First-principles data

O8Sr6Zr (Fm-3m); r²SCAN; mean linear CTE at room temperature: 10.8 10⁻⁶/K; average linear CTE (300–1000 K): 11.8 10⁻⁶/K; mean linear CTE at room temperature (full QHA): 11.4 10⁻⁶/K; thermodynamic Gruneisen parameter (300 K): 1.44; thermal pressure slope αV·KT at room temperature: 2.9 MPa/K; ZPE-induced relative change in equilibrium volume: 0.64 % of volume